With r²SCAN+rVV10, we obtain for an α-In2Se3-type monolayer of Ga2Se3 (at +4% biaxial strain, uniform polarization reversal at fixed lattice, starting with the fourfold metal below and sixfold above, s is the path length over all atoms) (remark: not checked against measurements) an electrostatic potential step at s = 0.29 Å (vacuum above minus below) of -1.12 V, an electrostatic potential step at s = 0.58 Å (vacuum above minus below) of -1.00 V, an electrostatic potential step at s = 0.78 Å (vacuum above minus below) of -0.90 V, an electrostatic potential step at s = 1.12 Å (vacuum above minus below) of -0.67 V, an electrostatic potential step at s = 1.45 Å (vacuum above minus below) of -0.48 V and an electrostatic potential step at s = 1.79 Å (vacuum above minus below) of -0.32 V.